First-principles data

crystal & space group & theory & Re(ε) at 633 nm & ε″(633 nm) \\
\hline
Sr2Ni3GaGe4 & #115 & r2SCAN meta-GGA & -4.5 & 15 \\